Computed values

V2CoIrSi8 [R3m] | DFT (PBEsol) | ρ_calc 5.593 g cm⁻³ | mean nearest-neighbour distance 2.370 Å | a 3.649 Å | cell length c 44.63 Å | average V-site bond length (8 nearest neighbors) 2.540 Å
Pt6Si2Ge [P-6] | vdW-DF-cx (remark: doubtful: it includes the strain energy of another functional's geometry) | formation enthalpy -0.52 eV per atom